Simulation summary

compound	case	functional	remark	result
SiO2/4H-SiC(11-20) stack	Si atom (bonded to 1 O at 1.83 Å and 3 C at 1.85 to 1.86 Å; 1.9 Å from the defect's centre; 2.3 Å into the 4H-SiC from the interface) at a C vacancy (charge +1; spin moment 1 μB; 2.2 Å into the 4H-SiC from the interface) in a stack	HSE06 ΔSCF	atoms' shifts narrowly missed their lab check; one small model of the interface; the mean of any spin-split line; atoms move off their sites; the frozen core made Si's shifts 12% too large in test molecules	core-level Si 2p binding-energy shift (relative to the mean line inside the 4H-SiC without the defect) 1.54 eV
Si4O5N2 on Si(001)	Si atom (bonded to 1 P at 2.29 Å and 3 Si at 2.32 to 2.34 Å; bonded to the added P; 2.3 Å into the Si from the interface) at a Si dangling bond (backed by three Si, a model of the Pb1 centre) with P in place of the Si (charge 0; 0.9 Å into the Si from the interface) in a stack	r2SCAN ΔSCF on HSE06 geometries	atoms' shifts narrowly missed their lab check; one small model of the interface; the frozen core made Si's shifts 12% too large in test molecules	core-level Si 2p binding-energy shift (relative to the mean line inside the Si without the defect) 0.03 eV
SiO2/Si(001) interface at a compressive biaxial strain of 1.5%	Si atom (bonded to 4 Si at 2.34 to 2.58 Å; 2.1 Å from the defect's centre; 6.3 Å into the Si from the interface) at a Si vacancy (charge -1; spin moment 1 μB; 7.7 Å into the Si from the interface) in a stack	HSE06 ΔSCF	atoms' shifts narrowly missed their lab check; one small model of the interface; the mean of any spin-split line; the frozen core made Si's shifts 12% too large in test molecules; not converged with the cell's size	core-level Si 2p binding-energy shift (relative to the same atom without the defect) -0.69 eV